compound	symmetry	method	magnetic moment per atom [μB/atom]
Na3O(N3)	R-3m	vdW-DF-cx	0.00